DFT results

gas-phase reaction NbF5(NHMe2) → NbF5 + HNMe2; ωB97M-V//PBE0-D3(BJ) in PySCF (remark: not checked against measurements); bond dissociation enthalpy (BDE) at 298 K: 135.1 kJ mol⁻¹
otherwise hydrogen-covered 4H-SiC(11-20), reaction SiCl2(g) → SiCl2* (addition to dangling bonds; one Si atom bonds to the bare site) at a bare Si atom, with an H-terminated C neighbour, 1.07 nm² supercell; ωB97M-V//r²SCAN+rVV10 (remark: not checked against measurements); energy change on going from the separated reactants to the product: -1.71 eV
gas-phase dissociative ionization e⁻ + BH2(NHMe) → BH(NHMe)⁺ + H + 2 e⁻; B2GP-PLYP-D3(BJ)//ωB97X-D3(BJ) (remark: not checked against measurements); reaction threshold energy from thermochemistry at 0 K: 11.03 eV
a-HfO$_{2}$ with an OH site density of 6.7 sites/nm², reaction O-H* + Ru(EtCp)2 → O-Ru(EtCp)* + EtCpH (Ru(EtCp)2 = bis(ethylcyclopentadienyl)ruthenium) at a full inhibitor layer of butylphosphonic acid (bound by BuPO3H2 + OH* → PC4H10O3* + H2O; 3.3 per nm²), less one molecule per cell,, A = 1.19 nm² per cell; ωB97M-V//r²SCAN+rVV10 (remark: not checked against measurements; an unconfirmed saddle; one patch of a glass that a learned potential made); E$_{TS}$ relative to the separated reactants: 0.85 eV; E$_{a}$ from the adsorbed state: 2.24 eV; shift of the transition-state energy by the inhibitor, inhibited less uninhibited surface, each at its best site: -0.06 eV
the gas-phase dissociative ionization e⁻ + AlCl2(OH) → AlCl2 + OH⁺ + 2 e⁻; CCSD(T)//ωB97X-D3(BJ) (remark: not checked against measurements); reaction threshold energy from thermochemistry at 0 K: 18.41 eV
isolated neutral Al–Y atom pair, lowest-lying state found, central collision (b = 0), energy in the centre-of-mass frame; scalar-relativistic r²SCAN (remark: not checked against measurements); r$_{min}$ at 1000 eV: 0.507 Å; r$_{min}$ at 3000 eV: 0.3319 Å
clean molybdenum (110) surface, FC6H4NH2 adsorbed, surface cell area 1.12 nm², p = 10 Pa; transition-state theory on rev-vdW-DF2//r²SCAN+rVV10 (remark: this method missed its lab check on desorption); lg θ$_{eq}$ for molecular adsorption at 250 °C, with no reactions considered: 0.0
clean AlAs (110) facet, reaction Sn (adatom) + Al (top layer) → Sn (top layer) + Al (adatom) (an adatom's exchange into the top layer), A = 1.36 nm² per surface cell; transition-state theory on HSE06-D3(BJ)//r²SCAN+rVV10 (remark: not checked against measurements; a structure isn't fully relaxed); base-10 logarithm of the barrier-crossing rate constant in s⁻¹ at 400 °C: 0.8; base-10 logarithm of the barrier-crossing rate constant in s⁻¹ at 550 °C: 3.0; base-10 logarithm of the barrier-crossing rate constant in s⁻¹ at 700 °C: 4.5
bixbyite In2O3 (Ia-3), Al on In's site next to C on O's site, charge +2, C1 symmetry, local vibrational mode: the 7th highest of 7, in a phonon gap; r²SCAN (remark: the structure may be metastable in r2SCAN); mode kinetic energy fraction on In at 2.85 Å from the defect's Al: 0.18; mode kinetic energy fraction on O at 1.77 Å from the defect's Al: 0.10; mode kinetic energy fraction on the defect Al: 0.10; mode kinetic energy fraction on O at 1.78 Å from the defect Al atom (higher value of 2 such neighbors): 0.06; mode kinetic energy fraction on O at 1.28 Å from the defect's C: 0.04; fractional contribution to the mode's kinetic energy from the smaller contributor of 2 oxygen atoms 1.78 Å from the defect's aluminum: 0.04
AlN, C interstitial defect, charge +1, spin 1/2, about Cs symmetry, nucleus: Al with 4 N at 1.84 to 1.91 Å, 1.91 Å from the atom with the most spin; PBEsol on HSE06 geometries; ²⁷Al quadrupolar coupling constant: 15.0 MHz; net spin within the atom's Voronoi cell: 0.001 electrons
HCl* + O* → OH* + Cl* on the aluminum-terminated (100) surface of RuAl; RPBE//rev-vdW-DF2 (remark: not checked against measurements); reaction energy E$_{rxn}$, non-interacting separate adsorbates: -1.90 eV
GaN, layered hexagonal, buckling suppressed by constraint, Er dopant on 8.33% of cation sites, zero stress, one Ga$_{44}$Er$_{4}$N$_{48}$ special quasirandom structure (SQS); r²SCAN (remark: not checked against measurements); energy relative to the wurtzite phase: 423.6 meV per formula unit
wurtzite GaN (P63mc), Ca on Ga's site next to interstitial H, net spin 1 μB at charge +1 and 0 μB at charge 0; HISS (remark: such values missed their lab check); luminescence band width at 0 K for capture of an electron by the defect with charge +1: 0.44 eV
P21/c monoclinic Hf$_{0.5}$Zr$_{0.5}$O$_{2}$ with 6.25% Y and 6.25% Gd cation-site substitution and 3.12% compensating O-site vacancies, zero stress, one Hf$_{14}$Zr$_{14}$Y$_{2}$Gd$_{2}$O$_{62}$ special quasirandom structure (SQS); r²SCAN+rVV10 (remark: not checked against measurements); min(a$_{pc}$, b$_{pc}$, c$_{pc}$): 5.161 Å; median of the three pseudocubic lattice parameters: 5.225 Å; long-axis lattice parameter of the pseudocubic cell: 5.313 Å
isolated neutral Kr–Hf atom pair, putative electronic ground state; scalar-relativistic r²SCAN; energy of the next electron configuration found above the lowest at 0.35 Å separation: 0.99 eV; energy of the next electron configuration found above the lowest at 0.4 Å separation: 0.16 eV; energy of the next electron configuration found above the lowest at 0.45 Å separation: 0.38 eV; energy of the next electron configuration found above the lowest at 0.5 Å separation: 0.03 eV; energy of the next electron configuration found above the lowest at 0.6 Å separation: 0.90 eV; energy of the next electron configuration found above the lowest at 0.7 Å separation: 0.84 eV
decomposition of adsorbed SiH$_{3}$Br to adsorbed SiH$_{2}$Br and adsorbed H on the silicon-terminated (10-11) face of hexagonal MoSi$_{2}$; r²SCAN+rVV10//rev-vdW-DF2 (remark: the same calculation in rev-vdW-DF2 missed its lab check; the saddle is mainly another motion than the bond's breaking; further bonds break past the saddle); reaction barrier measured from the adsorbed reactant: 0.22 eV; E$_{a}$,app (from the gas-phase reactant): -0.17 eV
rock-salt LuS (Fm-3m); PBEsol + Boltzmann transport with electron-phonon scattering (remark: the same calculation in r2SCAN missed its lab check); resistivity due to electron-phonon scattering at 295 K: 19.2 μΩ·cm; electron mean free path λ at 295 K, from the ρλ product and the phonon-limited resistivity: 4.75 nm
interstitial H in the coincidence interface between Ta-terminated WC-type TaN(0001) and Si-terminated CoSi$_{2}$(111), 1 solute per 0.86 nm², 7:12 surface unit cell match, twist angle 10.9°, TaN strain -2.2% and -2.2%; r²SCAN (remark: not checked against measurements; an idealized interface, with no sites tried inside the TaN; the conductor would break within itself first); fracture-surface segregation energy of an interstitial solute relative to bulk CoSi$_{2}$, solute on the TaN side (negative if bound): -2.34 eV
AlCl₃ on the 0.25 ML fcc-O (2×2) precovered Pt(111) surface, undissociated, 0.94 molecules/nm²; r²SCAN+rVV10; minimum Cl-Pt distance between adsorbate Cl and surface Pt: 2.47 Å; minimum Al-O distance between adsorbate Al and surface O: 1.80 Å; largest change in Al–Cl bond distance upon adsorption: 0.182 Å
3R-MoS$_{2}$ (R3m), As interstitial defect; HSE (remark: a lower state may be missing; a further charge may be stable; this method missed its lab check); minimum stable charge state: -1 e
F-terminated amorphous Al$_{2}$O$_{3}$ (7.2 F nm⁻²), O atom (bonded to 2 H, and to Al of the surface; donating an H bond to F) of intact adsorbed H2O, 0.90 nm⁻² coverage; r²SCAN ΔSCF on r²SCAN+rVV10 geometries (remark: its lab check passed, but had no case like this; one small patch, and a learned potential made the glass; the surface is metastable, as it has a lower form; a bond of the surface opens); E$_{B}$(O 1s) (adsorbate-free surface E$_{vac}$ = 0, calibrated to one experimental line): 541.71 eV; O 1s binding energy shift relative to the substrate peak: 3.99 eV; initial-state contribution to the O 1s core-level shift relative to the substrate peak: 2.17 eV; final-state contribution to the O 1s core-level shift relative to the substrate peak: 1.82 eV
CH$_{4}$ adspecies on the Si-terminated (011) surface of IrSi (cell axes b < a < c); optB88-vdW//rev-vdW-DF2 (remark: the same calculation in rev-vdW-DF2 missed its lab check); ΔE$_{ads}$ (negative for stable adsorption): -0.19 eV
hydroxylated anatase TiO2(001), with 4.7 terminal OH per nm², C atom (in C6H19N2Si, which has no bond to the surface; bonded to 3 H and N; C-N 1.46 Å) of reacted SiMe2(NMe2)2 (turned into C6H19N2Si (with H from the slab, with no bond to the surface)), coverage 0.78 per nm²; PBEsol ΔSCF on r²SCAN+rVV10 geometries (remark: its lab check passed, but had no case like this; the real surface's full reconstruction is left out; other products may be lower); E$_{B}$(C 1s) (adsorbate-free surface E$_{vac}$ = 0, calibrated to one experimental line): 291.04 eV
amorphous InGaZnO4 of low density (5.53 g/cm³), Zn atom (bonded to 4 O at 1.90 to 2.06 Å), defect-free, quenched sample 2; HSE06 on r²SCAN geometries (remark: such values missed their lab check; a learned potential made the glass); C_Q(⁶⁷Zn): -26.8 MHz